Cs2NaGaP2 (Ibam) by r2SCAN+rVV10 => average atomic basin volume of cesium from Bader analysis 37.8 Å³, average atomic basin volume of sodium from Bader analysis 9.5 Å³, average atomic basin volume of gallium from Bader analysis 15.0 Å³, average atomic basin volume of phosphorus from Bader analysis 35.7 Å³
Hg2Cl5 (No. 15) by r2SCAN+rVV10 => average atomic basin volume of mercury from Bader analysis 24.6 Å³, average atomic basin volume of chlorine from Bader analysis 29.5 Å³
Ti5Ga11 (No. 99) by DFT (r2SCAN) => average atomic basin volume of titanium from Bader analysis 11.4 Å³, average atomic basin volume of gallium from Bader analysis 17.2 Å³
ordered Mg0.5Zn0.5Pt3 (No. 123) by DFT (r2SCAN) => average atomic basin volume of magnesium from Bader analysis 4.9 Å³, average atomic basin volume of platinum from Bader analysis 17.5 Å³, average atomic basin volume of zinc from Bader analysis 9.7 Å³
Y2Zn6In (P-3m1) by DFT (r2SCAN) => average atomic basin volume of yttrium from Bader analysis 17.0 Å³, average atomic basin volume of zinc from Bader analysis 18.2 Å³, average atomic basin volume of indium from Bader analysis 24.3 Å³
VNi5Rh6 (No. 71) by DFT (r2SCAN) => average atomic basin volume of vanadium from Bader analysis 8.9 Å³, average atomic basin volume of nickel from Bader analysis 10.6 Å³, average atomic basin volume of rhodium from Bader analysis 14.7 Å³
ordered Sr0.5Ca1.5Si (No. 26) by DFT (r2SCAN) => average atomic basin volume of strontium from Bader analysis 22.3 Å³, average atomic basin volume of calcium from Bader analysis 16.5 Å³, average atomic basin volume of silicon from Bader analysis 51.1 Å³
Na(NH3)2Br (No. 15) by r2SCAN+rVV10 => average atomic basin volume of sodium from Bader analysis 9.8 Å³, average atomic basin volume of nitrogen from Bader analysis 19.5 Å³, average atomic basin volume of hydrogen from Bader analysis 4.3 Å³, average atomic basin volume of bromine from Bader analysis 44.7 Å³
Y3ZrZn4 (P4/mmm) by DFT (r2SCAN) => average atomic basin volume of yttrium from Bader analysis 17.4 Å³, average atomic basin volume of zirconium from Bader analysis 18.1 Å³, average atomic basin volume of zinc from Bader analysis 25.4 Å³
Ca3Ga3Al (C2/m) by DFT (r2SCAN) => average atomic basin volume of calcium from Bader analysis 15.7 Å³, average atomic basin volume of gallium from Bader analysis 34.5 Å³, average atomic basin volume of aluminum from Bader analysis 18.7 Å³
Cu (Fm-3m) by DFT (r2SCAN) => average atomic basin volume of copper from Bader analysis 11.4 Å³
MnPa2SeS4 (No. 12) by DFT (r2SCAN) => average atomic basin volume of manganese from Bader analysis 11.7 Å³, average atomic basin volume of protactinium from Bader analysis 19.1 Å³, average atomic basin volume of selenium from Bader analysis 25.4 Å³, average atomic basin volume of sulfur from Bader analysis 23.4 Å³